Simulation summary

The neutral Si_S defect (site 1 of 3) in Eu2SiS4 [P21/m, #11] (28-atom cell, chemical potentials of the pure elements) was studied in PBEsol, where its formation energy equals 3.27 eV.